tetragonal Sc3SiN(100) [P4/mbm, No. 127], 6.0 Å thick film by DFT (r2SCAN) => vacuum work function 2.7 eV